First-principles data

With r2SCAN, we obtain for rhombohedral SrPd4CuSb2 (R-3m) an average Bader charge of Sr of 1.42 e, an average Bader charge of Pd of -0.52 e, an average Bader charge of Cu of 0.27 e and an average Bader charge of Sb of 0.19 e.

With r2SCAN+rVV10, we obtain for orthorhombic MgCdTe2 (Amm2) a bulk modulus K of 24 GPa.

Calculations on cubic Ni2MnGa (Fm-3m) with r2SCAN yield an imaginary part of the interband dielectric function at 0.5 eV of 7.1, an imaginary part of the interband dielectric function at 0.75 eV of 7.7, an imaginary part of the interband dielectric function at 1 eV of 11, an imaginary part of the interband dielectric function at 1.25 eV of 6.1, an imaginary part of the interband dielectric function at 1.5 eV of 7.7 and an imaginary part of the interband dielectric function at 2 eV of 13.

With r2SCAN, we obtain for orthorhombic Mg2AlTaN4 (Pmn21) a bulk modulus K of 151 GPa.

With r2SCAN, we obtain for trigonal Eu2O2S (P-3m1) a bare conduction-electron plasma energy E_p of 0.99 eV, a minimum unscreened plasma energy over polarizations of 0.81 eV, a lowest plasmon excitation energy of 13.12 eV, a fraction of incident sunlight absorbed by an opaque specimen of 83 %, a light transmittance τ_v of a 10 nm layer of 87 % and a hyperbolic spectral bandwidth Δ(ħω) of 0.00 eV.

Calculations on tetragonal SrCoGe (P4/nmm) with r2SCAN+rVV10 yield a V_zz(Sr) of -2.41 ×10²¹ V/m², an EFG asymmetry parameter η at the Sr site of 0.26, an absolute value of the nuclear quadrupole coupling constant of strontium of 17.8 MHz, a highest-frequency Sr NQR line of 2.94 MHz, a V_zz(Co) of 1.40 ×10²¹ V/m² and an EFG asymmetry parameter η at the Co site of 0.96.

With HSE06, we obtain for monoclinic C4H16Ga2MnN4S4 (C2/c) a calculated bandgap energy of 4.13 eV.

With r2SCAN+rVV10, we obtain for orthorhombic CsLaHgTe3 (Cmcm) a Hg–Te nearest-neighbor distance of 2.81 Å, a La–Te nearest-neighbor distance of 3.22 Å and a Cs–Te nearest-neighbor distance of 3.81 Å.

With r2SCAN+U, we obtain for monoclinic NaSr2PuO6 (P21/c) a magnetization of 0.079 T.

With r2SCAN+rVV10, we obtain for cubic Gd3SiI3 (I4132) a formation enthalpy of -1.31 eV/atom.

With r2SCAN+rVV10, we obtain for orthorhombic Na2PbI4 (Cmmm) a calculated bandgap energy of 3.19 eV.

Calculations on anti-B-sesquioxide-type magnesium nitride with r2SCAN yield a Pugh's ductility index (B/G) of 1.58, a speed of sound (longitudinal) of 8.77 km s⁻¹, a transverse elastic wave velocity v_t of 5.14 km s⁻¹, an average sound velocity of 5.70 km s⁻¹, a Θ_D of 751 K and a minimum lattice contribution to the thermal conductivity of 2.1 W/m-K.